DFT results

clean amorphous Al2O3 surface, surface Al atom (bonded to 5 O, and to N of the adsorbate; 0.9 Å below the adsorbate-free surface's top heavy atom) beside reacted SiMe3(NMe2) (split into C4H12NSi (on Al and O) and CH3 (on Al)), 0.90 nm⁻² coverage
functional: r2SCAN on r2SCAN+rVV10 geometries
remark: one small patch, and a learned potential made the glass; other products may be lower
atoms-in-molecules (AIM) charge on Al in the ground state: 2.51 e
Bader charge on core-ionised Al, counting the hole's positive charge: 2.92 e

bare Rh(111), Al atom (in C2H6Al; bonded to 2 C, and to 3 Rh of the surface) of the adsorbed product of the step AlMe3 → AlMe2* + Me*, coverage 1.01 per nm²
functional: r2SCAN on r2SCAN+rVV10 geometries
remark: the product may have lower forms
atoms-in-molecules (AIM) charge on Al in the ground state: 2.11 e
Bader charge on core-ionised Al, counting the hole's positive charge: 1.44 e
change in adsorbate Bader electron population from the ground state to the core-hole state (overestimates electron transfer): 1.45

ruthenium monosilicide (Pm-3m, cubic), vacancy-assisted Al migration, occupying the Ru lattice site, associated with a missing Ru atom
functional: r²SCAN
QB(Al, TS) from Bader charge analysis: 2.07 e
magnetic moment of Al at the transition state: 0 μB
saddle-point relaxation volume: 7.1 Å3
shortest Al-Si interatomic distance at the saddle point: 2.59 Å
shortest Al-Ru interatomic distance at the saddle point: 2.78 Å

F-covered AlN(0001) (3 F per 4 topmost Al), surface Al atom (bonded to F and 3 N; 1.7 Å below the adsorbate-free surface's top heavy atom; one of 2 alike) beside intact adsorbed SiCl4, 1.00 nm⁻² coverage
functional: r2SCAN on r2SCAN+rVV10 geometries
remark: the slab has an unscreened polarization field; at best metastable, as a reacted form is lower; a bond of the surface opens
atoms-in-molecules (AIM) charge on Al in the ground state: 2.43 e
Bader charge on core-ionised Al, counting the hole's positive charge: 2.79 e